Computed values

When Al(111) with one Al atom 4.7 Å below the surface replaced by B (B relaxes off the site) is calculated with rev-vdW-DF2 (remark: this method missed its lab check on pure metals), the substitution energy (B taken from gaseous BH3 minus 3/2 H2, Al returned to solid Al) is 0.67 eV.
We ran r2SCAN-D4//ωB97X-D3(BJ) on gaseous triazole (name: 1,2,4-triazole) and found that its adiabatic ionization energy is 9.78 eV.
When an O atom (bonded to H and C; donating an H bond to O) of intact adsorbed acetic acid on Mo(110), with half a layer of O in threefold hollows (2×1) (coverage 0.89 per nm²) is calculated with r2SCAN ΔSCF on r2SCAN+rVV10 geometries (remark: not checked against measurements), the core-level O 1s binding-energy shift (relative to O bonded to H and C in gaseous AcOH, after adding the adsorbate-free surface's work function) is -1.57 eV, the initial-state part of the O 1s shift (relative to O bonded to H and C in gaseous AcOH, after adding the adsorbate-free surface's work function) is 1.51 eV and the final-state (screening) part of the O 1s shift (relative to O bonded to H and C in gaseous AcOH, after adding the adsorbate-free surface's work function) is -3.08 eV.
When the reaction HCOOH* → COOH* + H* on Ru(0001) precovered with 1.9 (EtCp) per nm² (1.59 nm² cell) is calculated with rev-vdW-DF2 (remark: this method missed its lab check on clean surfaces' barriers; the clean surface's cell may differ in width), the energy of the transition state less that on the clean surface, both relative to the gas is 0.19 eV.
When the gas-phase reaction BiH2(CF3) → BiH + CHF3 is calculated with PBE0-D3(BJ) (remark: not checked against measurements; spin-orbit coupling is treated only roughly), the reaction enthalpy at 298 K is -31.4 kJ/mol and the reaction entropy at 298 K and 1 bar is 124 J/(mol K).
We ran DFT (r2SCAN) on phosphorus on a silicon site at a coherent twin boundary (CTB) on (111) in cubic SiC (F-43m) (a rotation twin, charge +1) (remark: not checked against measurements) and found that its segregation energy (on the site nearest the fault plane, negative if bound, from the side of the polar fault on which the guest's energy is lower) is 0.141 eV and its segregation energy (on the lowest site near the fault, negative if bound, from the side of the polar fault on which the guest's energy is lower) is 0.003 eV.
We ran harmonic transition-state theory on RPBE//rev-vdW-DF2 on the reaction AlH2(N(CH3)2)* → AlH2* + N(CH3)2* on Al-terminated γ-TiAl(110) and found that its log10 of the forward rate constant in s⁻¹ (200 °C) is 5.1, its log10 of the forward rate constant in s⁻¹ (300 °C) is 6.6, its log10 of the forward rate constant in s⁻¹ (400 °C) is 7.6, its log10 of the backward rate constant in s⁻¹ (300 °C, per site at unit coverages) is 9.4 and its log10 of the reaction probability per collision from the gas (300 °C) is 0.0.
When antipolar orthorhombic (Pbca) HfO2 with Si on 6.25% of the cation sites and uncompensated vacancies on 1.56% of the O sites (stress-free, one quasi-random Hf30Si2O63 cell) is calculated with DFT (LDA) (remark: not checked against measurements), the shortest edge of the pseudocubic cell is 4.940 Å, the middle edge of the pseudocubic cell is 4.996 Å and the longest edge of the pseudocubic cell is 5.154 Å.